- α-trigermanium tetranitride: HSE06 computed maximum bandgap in the neighbourhood of the Fermi energy 3.807 eV, computed energy gap between occupied and unoccupied states 3.807 eV
- Ca5Ge3O11 (P-1), Ga substituting for Ge (site 2 of 3), 1 in 6: HSE06 computed maximum bandgap in the neighbourhood of the Fermi energy 2.904 eV, computed energy gap between occupied and unoccupied states 2.101 eV, total spin magnetic moment of the cell 1 Bohr magnetons, highest spin moment of any atom 0.768 Bohr magnetons
- ZrSe$_{2}$I$_{2}$, point defect Hf$_{Zr}$ in a sheet, 16.7% Hf: TASK computed maximum bandgap in the neighbourhood of the Fermi energy 2.022 eV, computed energy gap between occupied and unoccupied states 2.022 eV
- Ga$_{5}$In$_{2}$P$_{7}$ (Cm, No. 8): MGGAC computed maximum bandgap in the neighbourhood of the Fermi energy 2.146 eV, computed energy gap between occupied and unoccupied states 2.146 eV
- Si$_{2}$CN$_{4}$ (Aea2, No. 41), point defect Rh$_{Si}$, 12.5% Rh: HSE06 computed maximum bandgap in the neighbourhood of the Fermi energy 1.555 eV, computed energy gap between occupied and unoccupied states 1.352 eV, total spin magnetic moment of the cell 1 Bohr magnetons, highest spin moment of any atom 0.408 Bohr magnetons
- GeC (germanium carbide) (P-6m2, No. 187), point defect Si$_{Ge}$ (3-fold site), 1 in 16: HISS+SOC computed maximum bandgap in the neighbourhood of the Fermi energy 1.523 eV, computed energy gap between occupied and unoccupied states 1.523 eV
- Cs2PdF4 (P4/mmm): vdW-DF2 computed maximum bandgap in the neighbourhood of the Fermi energy 1.871 eV, computed energy gap between occupied and unoccupied states 1.871 eV
- NaAlP2Se6, As substituting for P in a sheet, 25% As: HISS computed maximum bandgap in the neighbourhood of the Fermi energy 3.449 eV, computed energy gap between occupied and unoccupied states 3.449 eV
- Hf$_{2}$GeSiO$_{8}$ (Cmmm, No. 65), point defect O$_{i}$ (q = 0), 24-atom cell: HSE06 computed maximum bandgap in the neighbourhood of the Fermi energy 4.000 eV, computed energy gap between occupied and unoccupied states 4.000 eV
- AlLiP$_{2}$S$_{6}$, point defect Pb$_{P}$ in a sheet, 1 in 8: PBEsol computed maximum bandgap in the neighbourhood of the Fermi energy 1.651 eV, computed energy gap between occupied and unoccupied states 0.125 eV
- TiZrMgO$_{5}$ (Cmc2$_{1}$, No. 36), point defect Sb$_{Ti}$, 1 in 6: r2SCAN+D3(BJ)-ATM computed maximum bandgap in the neighbourhood of the Fermi energy 2.885 eV, computed energy gap between occupied and unoccupied states 0.471 eV
- Ba9Ge4O (C2/m), neutral Ba vacancy (14-fold site), 28-atom cell: HSE06 computed maximum bandgap in the neighbourhood of the Fermi energy 0.559 eV, computed energy gap between occupied and unoccupied states 0.000 eV
- SiO$_{2}$ (silicon(IV) oxide) (C2/c, No. 15), vanadium dopant on a silicon site (site 1 of 2), 4.17% V: DD-r2SCANH computed maximum bandgap in the neighbourhood of the Fermi energy 6.784 eV, computed energy gap between occupied and unoccupied states 6.784 eV, total spin magnetic moment of the cell 1 Bohr magnetons, highest spin moment of any atom 0.948 Bohr magnetons; vs measured: undoped SiO2 (amorphous, fused silica): band gap = 9.0 eV (298 K)
- GdKTe$_{2}$ (R-3m, No. 166), point defect V$_{K}$ (q = 0), 28-atom cell: HSE06 (remark: doubtful: the k-points may have missed a band edge, or a crossing of bands) computed maximum bandgap in the neighbourhood of the Fermi energy 2.121 eV
- Al$_{3}$Sc$_{3}$N$_{2}$O$_{6}$ (C2/m, No. 12), point defect Sn$_{Sc}$ (4-fold site), 1 in 6: r2SCAN (remark: doubtful: the moment doesn't fit the electron count, so bands are partly filled on this k-mesh) computed maximum bandgap in the neighbourhood of the Fermi energy 0.762 eV, computed energy gap between occupied and unoccupied states 0.000 eV
- Sc2In3AlN6 (Pmm2), O substituting for N (site 4 of 6), 1 in 12: MVS computed maximum bandgap in the neighbourhood of the Fermi energy 1.877 eV, computed energy gap between occupied and unoccupied states 0.000 eV